Simulation summary

According to GGA-PBEsol, a 3-atom Nb cluster on monolayer MoS2 (lowest form found, unreacted with the surface) (remark: the same calculation in r2SCAN+rVV10 missed its lab check; rests on an intact structure that is metastable against reacting with the surface) has an Eb/n relative to isolated adatoms (positive = attractive) of 1.90 eV and a ΔE per atom relative to bulk metal of 2.61 eV.